MACE-MPA-0+D3(BJ) (machine-learned potential) run on tetragonal PbTiO3 [P4mm], +2.4% biaxial strain in the (001) plane, other dimensions held finished: E(ε) − E(0) = 14.29 meV per atom, direction-averaged in-plane stress σip (positive for tension) = 6.865 GPa
PET-OMat-S (machine-learned potential) run on Si4TaTi2Zr [Pm, No. 6] finished: formation enthalpy = -0.7 eV per atom
PET-MAD-S 1.6 (machine-learned potential) run on spinel In2MgS4 (remark: without LO-TO splitting) finished: ω_max(Γ) = 358 1/cm
PBEsol run on AgCaGaSb2 [P3m1, No. 156], (0001) in-plane biaxial strain of +2% finished: unit-cell parameter a = 4.611 angstrom, length of lattice vector c = 7.225 angstrom, mass per unit volume = 5.756 g cm⁻³, average nearest-neighbor distance ⟨dNN⟩ = 2.806 angstrom, minimum first-shell distance around Ca = 3.134 angstrom, longest center-to-vertex distance in the Ca coordination polyhedron = 3.940 angstrom
PBEsol run on N-phase NaNbO3 finished: formation enthalpy = -2.6 eV per atom [experiment: NaNbO3 (orthorhombic, Pbcm): formation enthalpy -1287 kJ/mol (298 K)]
PBE run on LaNdCuO4 [I4mm], -1.6% uniaxial strain along [110] finished: avg. transverse strain εT = 0.450 %
PBEsol run on HfO4Zr [Cmmm, No. 65], ε_biax = -3% in the (001) plane, all other strains zero (remark: without LO-TO splitting) finished: ω_max(Γ) = 860 1/cm
PBE run on PtAu [Imma] (remark: doubtful: it includes the strain energy of another functional's geometry) finished: formation enthalpy = 0.1 eV per atom
HSE06 run on CrCuO2 [C2/m, No. 12] finished: calculated electronic band gap = 3.1 eV [experiment: CrCuO2 (R-3m): band gap 3.2 eV]
PBEsol run on Au3RbSe2 [P-3m1, No. 164], (0001) in-plane biaxial strain of +2.4% finished: conduction-band effective mass = 0.29 m₀
revTPSS run on C15 CaPd2 [Fd-3m], at 12 GPa finished: D(E) averaged from about 0.2 eV below to about 0.2 eV above EF = 0.564 states/eV per atom
r2SCAN run on Zn2SSe [Pmn21], -0.8% biaxial strain in the (010) plane finished: E(ε) − E(0) = 1.095 meV per atom, direction-averaged in-plane stress σip (positive for tension) = -1.046 GPa